First-principles data

rutile GeO2 (space group P42/mnm), Al_Ge-V_O complex, charge 0, spin 1/2, about C2v symmetry, nucleus: Ge with 6 O at 1.86 to 1.93 Å, 3.41 Å from the atom with the most spin / HSE06 (remark: this charge is never the stable one; the isotropic part lacks core polarization) / isotropic ⁷³Ge hyperfine coupling a: -37.0 MHz / axial ⁷³Ge hyperfine coupling b (A∥ = a + 2b): -1.51 MHz
Ge, point defect Fe_Ge, at the measured lattice, charge -2, spin 2, about D2d symmetry, nucleus: Ge with 4 Ge at 2.45 Å, 7.99 Å from the atom with the most spin, mean of 8 alike / HSE06 (remark: the isotropic part lacks core polarization) / isotropic ⁷³Ge hyperfine coupling a: -0.94 MHz / axial ⁷³Ge hyperfine coupling b (A∥ = a + 2b): -0.05 MHz
zinc-blende Si0.5Ge0.5 (space group F-43m), point defect Hg_Si, an ordered alloy, charge -1, spin 1/2, about Cs symmetry, nucleus: Ge with 3 Si at 2.37 to 2.38 Å and 1 Hg at 2.63 Å, with the most spin / HSE06 (remark: sensitive to the k-mesh; the isotropic part lacks core polarization) / isotropic ⁷³Ge hyperfine coupling a: -45.3 MHz / axial ⁷³Ge hyperfine coupling b (A∥ = a + 2b): -16.6 MHz